DFT results

Task: estimate the transition-state theory on HSE06-D3(BJ)//r²SCAN+rVV10 with a ωB97M-V cluster correction result for the etch step (*O)SiF2(CH3) + H2O(g) → *OH + SiF2(CH3)(OH)(g) (H2O breaking the last Si-O back bond) on (101)-oriented α-cristobalite SiO$_2$ with 4.9 single surface silanol groups per square nanometer (1.63 nm² cell) (remark: r2SCAN+rVV10 missed its lab check on barriers).
Answer: log10 reaction rate (s⁻¹ per free site, from gas, 1 Torr, 25 °C) -15.2, log10 reaction rate (s⁻¹ per free site, from gas, 1 Torr, 250 °C) -8.1, log10 reaction rate (s⁻¹ per free site, from gas, 1 Torr, 600 °C) -4.2, log10 of the forward rate constant (s⁻¹) at 25 °C, starting from the adsorbed reactant -14.8, log10 of the forward rate constant (s⁻¹) at 250 °C, starting from the adsorbed reactant -3.5 and log10 of the forward rate constant (s⁻¹) at 600 °C, starting from the adsorbed reactant 2.5